HSE06 predicts that MnAl4P4Se [R3m] has a theoretical density of 2.84 g/cm3 and an energy above the lowest-energy combination of other phases of 33 meV/atom.
HSE06 predicts that Sr2AuP [Fm-3m] has a calculated Eg of 0.92 eV.
r2SCAN gives VCoAlB6 [Pbam] a volume of 8.1 Å^3/atom.
r2SCAN gives Hf2ZrInB4 [P3m1] a heat of formation of -0.90 eV/atom.
HSE06 gives ZnAl2GeN4 [Pmn21] a calculated Eg^dir of 4.42 eV.
derived from AMSET without the carriers' screening of phonons (r²SCAN's bands fitted to HSE06's, with spin-orbit coupling), and from the phonons' Boltzmann equation (r²SCAN+rVV10) gives RaCd2Sb2 [Pnma] (temperature: 300) an n-type zT_max at 600 K with κ_lat extrapolated from 300 K of 1.33.
Eliashberg theory (on r²SCAN's linear response, with PBEsol's spin-orbit correction) gives Zr6Ti2Re [C2/m] (spin-orbit: if heavy) an isotropic Eliashberg Tc of 9.8 K, a r2SCAN superconducting critical temperature from the anisotropic Eliashberg equations with any spin–orbit coupling (SOC) correction applied of 10.2 K, an electron-phonon mass enhancement parameter λ of 1.00, an α²F-weighted log-average phonon energy from r2SCAN, including any correction for SOC of 14.2 meV, a Sommerfeld coefficient γ (r2SCAN, SOC-corrected where applicable) of 53.03 mJ/(mol K²) and a clean-limit λL (r2SCAN, SOC-corrected where applicable) of 106 nm.
r2SCAN predicts that PbGe2O6(10-12) surface [P321] has a surface formation energy of 1.31 J m-2.
r2SCAN gives Zn3Zr2TiN6 [P31m] a volume of 11.8 Å^3/atom.
rev-vdW-DF2 predicts that Nb2CSb [R3m] has a net magnetic moment μ of 0.00 Bohr magnetons per atom.
r2SCAN gives V3CrCoB4 [Cm] an energy above the lowest-energy combination of other phases of 46 meV/atom and a total density of states (TDOS) at EF of 0.49 per eV per atom.
r2SCAN gives Zr3B4S [P-6m2] a phonon-limited resistivity at 300 K along the most conductive direction (r2SCAN) of 10.81 μΩ·cm, a ratio of the largest to the smallest principal resistivity calculated with r2SCAN of 1.44, a phonon-limited resistivity at 77 K from the Ziman formula (r2SCAN) of 0.76 μΩ·cm, a r2SCAN relative temperature coefficient of the electron-phonon resistivity, d(ln ρ)/dT, at 300 K of 0.464 % per K, a r2SCAN Drude scattering time τ at 300 K of 40.1 fs and a r2SCAN plasma frequency of 3.18 eV.
r²SCAN+U predicts that CrVO4 [Pmn21] (gap: HSE06, wavelength: 193, thickness: 500) has a calculated Kane energy parameter of the lowest vertical band-to-band transition of 0.00 eV.
Boltzmann equation in PET-MAD, on a structure that the potential relaxed and DFT didn't predicts that Cs3GaOS2 [P21/c] (temperature: 300) has a mean lattice thermal conductivity κL at 300 K (BTE, machine learning potential) of 0.42 W/mK, a lattice contribution to the thermal conductivity at 300 K, maximum over all directions (Boltzmann transport, machine-learnt potential) of 0.47 W/mK, a lattice thermal conductivity along the least conductive direction at 300 K (BTE, machine-learned potential) of 0.38 W/mK, a ratio of κL along the most conductive direction to that along the least conductive at 300 K (Boltzmann transport, ML interatomic potential) of 1.24, a directionally averaged lattice thermal conductivity κL of the isotopically pure crystal at 300 K from the phonon BTE with an ML potential of 0.42 W/mK and a mean frequency-normalised phonon linewidth at 300 K from MLIP-based Boltzmann transport of 6.06 %.
strained cells' levels (r²SCAN, without spin-orbit coupling) predicts that Ag2Ga2TeS3 [C2] has an electron deformation potential of 5.6 eV.
r²SCAN with the gap of HSE06, with independent particles predicts that HfTiO4 [C2/c] has a thin-film extinction coefficient (k) at λ = 365 nm of 0.00 and a film refractive index at 365 nm of 2.39.
HSE06, of the electrons alone, at long wavelengths gives BaWNF5 [P21] a birefringence Δn of 0.205 and an optical refractive index of 1.573.
r2SCAN predicts that Cs3NdSb2O6 [P-3m1] has a heat of formation of -2.11 eV/atom.
HSE06 predicts that MgW6O12 [R3] (temperature: 300) has a BTE-predicted c-direction phonon thermal conductivity κph at 300 K in HSE06 of 14.82 W/mK.
r2SCAN gives Mg6SnO3 [P-3m1] a r2SCAN resistivity of a square wire of width 8 nm at 300 K of 18.6 μΩ·cm.
r2SCAN predicts that the (100) surface of YReB2 [Pnma] has a surface formation energy of 2.60 J m-2.
r2SCAN predicts that SrCuSi [P63/mmc] has a heat of formation of -0.38 eV/atom.
r2SCAN gives Zn19Ta14Te18S4 [P-4m2] (wavelength: 555, thickness: 200) a smallest principal plasma frequency ħω_p of 0.01 eV, an intermediate principal plasma energy normalized to the largest of 1, a reflectivity R(λ = 555 nm) of 28 %, a negative of the ratio of the real to the imaginary part of the permittivity at 555 nm of 0.00, a L* of 60 and a colour coordinate a* of 0.00.
Boltzmann equation in r²SCAN predicts that Cs2ZnPb [Cmcm] (temperature: 300) has a Tr(κL)/3 (r2SCAN, T = 300 K) of 0.35 W/mK, a lowest directional κL at 300 K (r2SCAN, phonon BTE) of 0.31 W/mK, an anisotropy factor κ_lat(max)/κ_lat(min) at T = 300 K from the BTE with the r2SCAN meta-GGA of 1.26, an average phonon linewidth-to-frequency ratio at 300 K from the Boltzmann transport equation with r2SCAN of 5.60 % and a fraction of the phonon thermal conductivity carried by interband tunneling at 300 K (r2SCAN BTE) of 17.00 %.